{"formula": "Pt4Ni", "sg": "I4/m", "case": "(110) surface, 8.6 Å film", "xc": "HSE06 hybrid DFT", "N(E) within ~0.2 eV of E_F [states/eV per atom]": 0.412, "DOS spin polarization near E_F [%]": -24.30, "maximum local spin moment [Bohr magnetons]": 1.506}
{"formula": "MgLa3Al", "case": "(001) film, about 11 Å thick ({110} on the underlying tetragonal axes), with Lu for the outermost La", "xc": "HSEsol", "N(E) within ~0.2 eV of E_F [states/eV per atom]": 0.732}
{"formula": "ScAu2Al", "sg": "Fm-3m", "case": "(110) slab, 4.6 Å slab", "xc": "vdW-DF-cx", "remark": "doubtful", "N(E) within ~0.2 eV of E_F [states/eV per atom]": 0.582}
{"formula": "BaHfAs2", "sg": "R-3m", "xc": "DFT-LDA", "N(E) within ~0.2 eV of E_F [states/eV per atom]": 0.187, "mean carrier speed at the Fermi energy [10⁵ m/s]": 5.650}
{"formula": "ZrNi5B2", "sg": "Immm", "case": "(100) slab, 5.1 Å slab", "xc": "r2SCAN+SOC", "N(E) within ~0.2 eV of E_F [states/eV per atom]": 0.593}
{"formula": "Co4PtNi3", "sg": "R3m", "case": "(11-20) slab, 6.3 Å slab", "xc": "DFT (PBEsol)", "N(E) within ~0.2 eV of E_F [states/eV per atom]": 1.263, "DOS spin polarization near E_F [%]": -67.17, "maximum local spin moment [Bohr magnetons]": 1.941}
{"formula": "Au2InSn", "case": "slab model of the (100) surface, approximately 8 Å in thickness, {11-20}-oriented with respect to the parent hexagonal axes", "xc": "rVV10", "remark": "doubtful", "N(E) within ~0.2 eV of E_F [states/eV per atom]": 0.466}
{"formula": "HfTaC2", "sg": "P4/nmm", "case": "(100) slab, 6.4 Å slab", "xc": "HSE06 hybrid DFT", "N(E) within ~0.2 eV of E_F [states/eV per atom]": 0.338}
{"formula": "MnRu2As", "sg": "Fm-3m", "xc": "WC", "N(E) within ~0.2 eV of E_F [states/eV per atom]": 0.603, "mean carrier speed at the Fermi energy [10⁵ m/s]": 3.118, "DOS spin polarization near E_F [%]": 92.22, "maximum local spin moment [Bohr magnetons]": 3.215}
{"formula": "TaNbAu2", "sg": "Cmm2", "case": "(010) surface, 4.2 Å film", "xc": "DFT (PBEsol)", "N(E) within ~0.2 eV of E_F [states/eV per atom]": 0.684}
{"formula": "FeCoPI", "sg": "Pmm2", "xc": "r2SCAN meta-GGA", "N(E) within ~0.2 eV of E_F [states/eV per atom]": 0.517, "mean carrier speed at the Fermi energy [10⁵ m/s]": 3.186}
{"formula": "MoRu2Si", "sg": "P4/mmm", "case": "(110) surface, 4.0 Å film", "xc": "DFT (PBEsol)", "N(E) within ~0.2 eV of E_F [states/eV per atom]": 1.110}
{"formula": "MgNiO3", "sg": "Pnma", "case": "(100) slab, 7.7 Å slab", "xc": "DFT (PBEsol)", "N(E) within ~0.2 eV of E_F [states/eV per atom]": 0.528}
{"formula": "TiCo2NiSi2", "sg": "P21/m", "case": "(010) slab, 5.4 Å slab", "xc": "r2SCAN meta-GGA", "N(E) within ~0.2 eV of E_F [states/eV per atom]": 0.830}
{"formula": "TiRhAs", "sg": "P-62m", "case": "(10-10) slab, 16.7 Å slab", "xc": "r2SCAN meta-GGA", "N(E) within ~0.2 eV of E_F [states/eV per atom]": 0.668}
{"formula": "Ti6Bi2N", "sg": "P-3m1", "case": "(0001) slab, 9.6 Å slab", "xc": "vdW-DF2", "N(E) within ~0.2 eV of E_F [states/eV per atom]": 1.380}
{"formula": "CoFe", "sg": "Cmme", "case": "(010) slab, 7.9 Å slab", "xc": "DFT (PBEsol)", "N(E) within ~0.2 eV of E_F [states/eV per atom]": 1.086, "DOS spin polarization near E_F [%]": -70.30, "maximum local spin moment [Bohr magnetons]": 2.715}
{"formula": "LaYIrGa", "sg": "Amm2", "case": "(010) surface, 6.2 Å film", "xc": "HISS", "N(E) within ~0.2 eV of E_F [states/eV per atom]": 0.701}
{"formula": "Mg3Au2Ag2", "sg": "R-3m", "xc": "DFT-LDA", "N(E) within ~0.2 eV of E_F [states/eV per atom]": 0.289}
{"formula": "Sc3NiZn2", "sg": "P4/mmm", "case": "(110) slab, 9.1 Å slab", "xc": "HISS", "N(E) within ~0.2 eV of E_F [states/eV per atom]": 0.589}
{"formula": "La3RuSn", "case": "slab model of the (010) surface, approximately 7 Å thick, indexed in the ordered unit cell, with Lu on the outermost La sites", "xc": "HSE06 hybrid DFT", "N(E) within ~0.2 eV of E_F [states/eV per atom]": 0.755}
{"formula": "VW2", "sg": "I4/mmm", "case": "(001) slab, 13.9 Å slab", "xc": "DFT-LDA", "N(E) within ~0.2 eV of E_F [states/eV per atom]": 1.072}
{"formula": "RhPt2", "case": "slab model of the (001) surface, thickness of about 12 Å, with substitution of the outermost Pt by Pd", "xc": "DFT-LDA", "N(E) within ~0.2 eV of E_F [states/eV per atom]": 1.816}
{"formula": "Sc2ZrIn", "case": "(100) film, about 13 Å thick ({110} on the underlying tetragonal axes), with Ti for the outermost Sc", "xc": "r2SCAN meta-GGA", "N(E) within ~0.2 eV of E_F [states/eV per atom]": 1.255}
{"formula": "NiCu2Al2", "case": "(0001) film, about 10 Å thick (on the ordered crystal's own axes), with Mg for the outermost Al", "xc": "r2SCAN meta-GGA", "N(E) within ~0.2 eV of E_F [states/eV per atom]": 0.563, "DOS spin polarization near E_F [%]": -18.31}
{"formula": "Mg2ScPd2", "sg": "P-3m1", "case": "(0001) slab, 11.0 Å slab", "xc": "DFT (PBEsol)", "remark": "doubtful", "N(E) within ~0.2 eV of E_F [states/eV per atom]": 0.573}
{"formula": "Sc2FeAg", "sg": "P4/mmm", "case": "(110) surface, 4.4 Å film", "xc": "DFT (PBEsol)", "remark": "doubtful", "N(E) within ~0.2 eV of E_F [states/eV per atom]": 1.562}
{"formula": "W2B3", "sg": "Imm2", "case": "(100) slab, 4.5 Å slab", "xc": "r2SCAN meta-GGA", "N(E) within ~0.2 eV of E_F [states/eV per atom]": 0.371}
{"formula": "Ca4LaSe5", "case": "slab model of the (001) surface, slab thickness ca. 15 Å, Miller indices {100} referred to the underlying cubic lattice", "xc": "SG4", "N(E) within ~0.2 eV of E_F [states/eV per atom]": 0.159}
{"formula": "TaW2Mo", "sg": "Fm-3m", "xc": "DFT (PBEsol)", "N(E) within ~0.2 eV of E_F [states/eV per atom]": 0.408, "mean carrier speed at the Fermi energy [10⁵ m/s]": 8.059, "modulus of rigidity (Hill average) [GPa]": 124.7, "VRH Young's modulus [GPa]": 326.3, "stiffness matrix element C11 [GPa]": 480.1, "stiffness matrix element C12 [GPa]": 185.5}
{"formula": "SrAg2GaGe", "sg": "I4mm", "case": "(100) slab, 9.0 Å slab", "xc": "OFR2", "N(E) within ~0.2 eV of E_F [states/eV per atom]": 0.371}
{"formula": "Ag2Te3", "sg": "Immm", "case": "(001) slab, 9.9 Å slab", "xc": "HISS", "remark": "doubtful", "N(E) within ~0.2 eV of E_F [states/eV per atom]": 0.211}